Simulation summary

Compound	Symmetry	System	Theory	Remark	Result
MoSe₂ (2H polytype, P63/mmc) containing 5.0×10²⁰ P atoms per cm³ on 1.56% of its Se lattice sites	-	layered crystal in bulk form, neutral dopant superlattice, r2SCAN+rVV10 cell parameters of the undoped host, SOC excluded	LAK on r2SCAN+rVV10 geometries	not checked against measurements	spin splitting of the valence band edge (minority minus majority) 0.037 eV
the reaction SiI2* → SiI* + I* on Si-terminated hexagonal MoSi2(10-11)	-	-	harmonic transition-state theory on rev-vdW-DF2	this method missed its lab check on barriers; the surface itself rearranges	log10 of the forward rate constant in s⁻¹ (200 °C) 11.8; log10 of the forward rate constant in s⁻¹ (300 °C) 11.9; log10 of the forward rate constant in s⁻¹ (400 °C) 12.0; log10 of the backward rate constant in s⁻¹ (300 °C, per site at unit coverages) 6.6
gaseous Co(CO)(NO)(py)⁺	-	doublet, cation of: carbonyl(nitrosyl)(pyridine)cobalt	ωB97X-D3(BJ)	-	Co-C distance (center to ligand) 1.923 Å; shortest Co-N distance (center to ligand) 1.851 Å; longest Co-N distance (center to ligand) 1.992 Å; smallest C-Co-N angle 102 degrees; largest C-Co-N angle 150 degrees; N-Co-N angle 108 degrees
amorphous HfO₂ film with W(110) top and bottom electrodes and 6.2 × 10¹⁴ cm⁻² of extra oxygen	-	W atom (bonded to 3 O at 2.06 to 2.26 Å and 5 W at 2.69 to 3.20 Å; bonded to the added O; in the electrode's outer plane) at interstitial O (1.4 Å outside the electrode's outer plane) in a stack	r2SCAN ΔSCF	atoms' shifts narrowly missed their lab check; one small model of the interface; the stack has a lower, rebuilt form	core-level W 4f7/2 binding energy (from the Fermi level, calibrated to one measured line) 31.74 eV; core-level W 4f binding-energy shift (relative to the mean line inside the electrode without the defect) 0.66 eV
indium zinc oxide (amorphous, 2 In per 1 Zn)	-	In atom (bonded to 5 O; to 6 O without the defect; 2.36 Å from the defect) at an O vacancy (charge 0; the missing O was bonded to 3 In; nearest metals In at 1.6 Å, In at 2.0 Å, In at 2.4 Å, Zn at 3.1 Å and In at 3.5 Å)	DFT-r2SCAN	not checked against measurements; a learned potential made the glass; with the core hole its sign may differ	initial-state In 1s binding-energy shift (relative to its element's mean in the defect-free film) 0.15 eV; initial-state In 1s binding-energy shift (relative to the same atom without the defect) 0.37 eV
GaP	#216	PKA on the Ga sublattice, 144-atom simulation box at 0 K, one trajectory at recoil energy 27.1 eV, 4 bonded P neighbours, knock-on along [-1 0.15 0.55] at 46° to the direction towards one of them, P atom 4.4 Å forward along the recoil axis and 1.1 Å off it	PBEsol on r2SCAN geometries	not checked against measurements; may depend on the cell's size, as an interstitial ended nearer an image of its vacancy; run without spin, though a magnetic state lies lower	energy stored in the relaxed damage 6.38 eV
AlN(0001), with OH on three in four of the top Al atoms and H2O on the rest	-	O atom (in a molecule with no bond to the surface; bonded to 3 H; donating 3 H bonds to O) of intact adsorbed H2O, coverage 1.00 per nm²	HSE06 ΔSCF on r2SCAN+rVV10 geometries	its lab check passed, but had no case like this; the slab has an unscreened polarization field; the surface is metastable, as it has a lower form; the slab's own field lowers the top's lines by roughly 0.55 eV against the substrate's	core-level O 1s binding energy (from the vacuum level of the adsorbate-free surface, calibrated to one measured line) 538.18 eV
hydrogen interstitial near the heterointerface of an amorphous La₂O₃ film on amorphous SiO₂	-	distance to interface 1 = 4.0 Å, in a-La₂O₃, CN(O) = 1 at q = +2, CN(La) = 2 at q = -1	TASK	one site in one model; its depth differs with its charge; the same calculation in HSE06 missed its lab check	transition level above valence band of amorphous La2O3 (+1/-1) 2.65 eV
TaB₂	#191	O bound to the B vacancy, O in 1-fold B coordination	DFT-r2SCAN	the real crystal is probably full of vacancies, unlike this ideal one	vibrational energy ħω of O in the fixed host (lowest of three modes) 49 meV; vibrational energy ħω of O in the fixed host (middle of three modes) 69 meV; vibrational energy ħω of O in the fixed host (highest of three modes) 89 meV
cubic BN	-	chromium on the boron site (CrB), spin state with total moment 3 μB for defect charge 0 and 4 μB for defect charge -1	HISS	such values missed their lab check	emission width at 0 K (electron capture at charge 0) 0.54 eV; emission width at 0 K (hole capture at charge -1) 0.55 eV
step HCOOH* → HCOO* + H* on DMBD-precovered Ru(10-15) (1.2 DMBD/nm²)	-	1.69 nm² cell, dmbd: 2,3-dimethylbutadiene	rev-vdW-DF2	this method missed its lab check on clean surfaces' barriers	reverse activation barrier from the separately adsorbed products 1.75 eV
the aqueous cleavage of the Si-N bond of Si(OSiH3)(NH2)2-NHSiH3 (a cluster model of silicon oxynitride) by water (helped by H3PO4)	-	3 further explicit waters, etchant at 1 mol/L, associative path	r2SCAN-D4/SMD//B3LYP-D4	this method missed its lab check; probably overstates the barrier, as another protonated group would leave first; another of the molecules may react from a side branch more easily; ωB97M-V's Si-N barriers are far below those from measured etch rates	Gibbs energy barrier at 25 °C (largest rise from the reactants or any minimum reached first) 55.2 kJ/mol; log10 of the Eyring rate per bond in s⁻¹ (25 °C, 1 mol/L of etchant) 3.1
reaction MoCp2Cl* → MoCp2* + Cl* on Mo(110)	-	-	harmonic transition-state theory on optB88-vdW//rev-vdW-DF2	the same calculation in rev-vdW-DF2 missed its lab check on barriers; an adsorbate's ring lies on the surface, and has nearly left its metal	log10 of the forward rate constant in s⁻¹ (200 °C) 11.6; log10 of the forward rate constant in s⁻¹ (300 °C) 11.8; log10 of the forward rate constant in s⁻¹ (400 °C) 11.9; log10 of the backward rate constant in s⁻¹ (300 °C, per site at unit coverages) 8.6
Si(100)-(2×1)-H phase with all dimers doubly occupied as H–Si–Si–H	-	band of the bend of SiH bonded to three Si (mixed with the symmetric Si-C stretch of CH3 bonded to Si; 2 modes per cell) at the reacting site after the step Si-H* + SiMe3Cl → Si-SiMe3* + HCl, A_cell = 1.2 nm²	DFT-PBEsol	not checked against measurements; the product may have lower forms	infrared intensity (per cell, field normal to the surface) 4.6 km/mol
OH-terminated α-cristobalite SiO₂(101) with 4.9 OH nm⁻² as single silanols	-	reaction O-SiH3* + HCOOH → O-SiH2(O2CH)* + H2 (co-reactant's ligand exchange; following O-H* + SiH3(NiPr2) → O-SiH3* + HNiPr2; the grafted Si is bonded to one O of the surface), lateral cell size 1.63 nm²	transition-state theory on HSE06-D3(BJ)//r2SCAN+rVV10	r2SCAN+rVV10 missed its lab check on barriers	log10 of the rate of crossing the barrier in s⁻¹ (from the gas at 1 Torr, per free site, 100 °C) -7.6; log10 of the rate of crossing the barrier in s⁻¹ (from the gas at 1 Torr, per free site, 200 °C) -6.0; log10 of the rate of crossing the barrier in s⁻¹ (from the gas at 1 Torr, per free site, 300 °C) -4.9; log10 of the rate of crossing the barrier in s⁻¹ (from the gas at 1 Torr, per free site, 400 °C) -4.2; log10 of the rate constant of crossing the barrier in s⁻¹ (from the adsorbed state, 100 °C) -5.7; log10 of the rate constant of crossing the barrier in s⁻¹ (from the adsorbed state, 200 °C) -2.1
fluorinated monoclinic HfO2(-111), with 18.3 F per nm²	-	one impact of a neutral 25 eV Ar atom, incident along the normal, on a line that passes 1.88 Å from F 1.8 Å above the top and 1.18 Å from F 1.2 Å above the top, slab at 0 K, depths below the host's highest atom, negative above it	r2SCAN molecular dynamics	the total energy wasn't well conserved; one trajectory, not a mean	gain in potential energy (at 1.2 fs) -0.01 eV; gain in potential energy (at 7.1 fs) 0.11 eV; gain in potential energy (at 13.1 fs) 1.17 eV; gain in potential energy (at 19.3 fs) 5.51 eV; gain in potential energy (at 22.1 fs) 7.61 eV; gain in potential energy (at 27 fs) 8.05 eV